Computed values

## Ga₂AlAsSb₂ (Pm), V_Ga× center (site 4 of 4), 24-atom cell
AM05 results
theoretical energy of the lowest unoccupied state relative to the highest occupied state: 0.000 eV

## SrLa₂Cu₃Ag₃ (P-62m)
PET-OMAD-S (machine-learned potential) results
remark: doubtful: it relaxed to a cell whose proportions differ from the given one's by over 8%
Voigt–Reuss–Hill shear modulus: 17.91 GPa
VRH Young's modulus: 48.41 GPa
highest zone-center phonon frequency of the computed cell: 162.0 1/cm
formation energy referenced to the P6/mmm phases of SrLa₂Cu₆ and SrLa₂Ag₆: 14.09 meV/atom
Poisson's ratio νH in the Hill approximation: 0.351
polycrystalline P-wave velocity: 3.254 km/s